compound	case	functional	remark	result
AlH2Cl + SiH4 → AlH3 + SiH3Cl (gas-phase ligand exchange)	-	transition-state theory with Eckart tunneling on r²SCAN-D4//ωB97X-D3(BJ)	not checked against measurements	log10 of the high-pressure-limit rate constant (cm³ molecule⁻¹ s⁻¹) at 100 °C -22.6; log10 of the high-pressure-limit rate constant (cm³ molecule⁻¹ s⁻¹) at 200 °C -20.5; log10 of the high-pressure-limit rate constant (cm³ molecule⁻¹ s⁻¹) at 300 °C -19.0; log10 of the high-pressure-limit rate constant (cm³ molecule⁻¹ s⁻¹) at 400 °C -18.0
H-covered Si(001)-2×1	reaction Ga(CH3)3(g) + H* → Ga(CH3)2* + CH4(g) (exchange with a surface group; the two bonds swap partners) at a surface Ge atom next to Ge, 2.36 nm² cell	transition-state theory on RPBE//r²SCAN+rVV10	not checked against measurements	log10 of the pseudo-first-order rate constant (s⁻¹) for reaction of a free site with the gas at 1 Torr and 400 °C -8.5; log10 of the pseudo-first-order rate constant (s⁻¹) for reaction of a free site with the gas at 1 Torr and 600 °C -6.2; log10 of the pseudo-first-order rate constant (s⁻¹) for reaction of a free site with the gas at 1 Torr and 800 °C -4.8; log10 of the pseudo-first-order rate constant (s⁻¹) for reaction of a free site with the gas at 1 Torr and 1000 °C -3.7